{"compound": "YbHg2", "space_group": "P6/mmm", "system": "Sc substituting for Yb, 1 in 12", "method": "r2SCAN", "remark": "doubtful: the average over energy may be far from the value at the Fermi level itself, and can even change the other way", "near-Fermi-level density of states (DOS, window half-width ≈ 0.4 eV) [states/eV per atom]": 3.545}
{"compound": "Ba4Sn3O10", "space_group": "I4/mmm", "system": "Bi_Sn (site 1 of 2), 1 out of 6", "method": "AM05", "remark": "doubtful", "total magnetic moment per cell [μ_B]": 0.264, "maximum site-projected spin moment [μ_B]": 0.046}
{"compound": "Au3Ag4Sn2", "space_group": "C2/m", "system": "v_Au⁰ (next to 6 Ag, 3 Au and 3 Sn), 36-atom simulation cell", "method": "HISS", "near-Fermi-level density of states (DOS, window half-width ≈ 0.4 eV) [states/eV per atom]": 0.253}
{"compound": "WMoGe4", "space_group": "Cmmm", "system": "(010) surface, 8.2 Å film", "method": "r2SCAN+SOC", "electron work function [eV]": 4.50}
{"compound": "BrI", "space_group": "Cmcm", "method": "rev-vdW-DF2", "remark": "doubtful: it relaxed to a cell whose proportions differ from the given one's by over 8%", "volume [Å3/atom]": 36.0}
{"compound": "LiSc2NbN4", "space_group": "Fmm2", "system": "Sc_Li⁰, 32-atom supercell, referenced to the pure elements", "method": "AM05", "remark": "doubtful: it includes the strain energy of another functional's geometry", "energy of formation [eV]": -2.97}
{"compound": "ZrSnO4(001)", "space_group": "C2/c", "system": "slab thickness = 7.6 Å", "method": "rigid-ion Morse (force field)", "E_surf [J/m²]": 1.95}
{"compound": "Pb3SnSe2Te2", "space_group": "Cm", "method": "TM", "remark": "doubtful", "directional harmonic mean hole mass ⟨1/mh*⟩⁻¹ [m_e]": 0.178}